First-principles data

Compound & Space group & Functional & Remark & Highest zone-center phonon frequency [cm⁻¹] \\
\hline
CdSbI & P21/m, No. 11 & r2SCAN+D3(BJ) & without LO-TO splitting & 193 \\
LaAuS2 & C2/m, No. 12 & MACE-MPA-0 (machine-learned potential) & without LO-TO splitting & 361 \\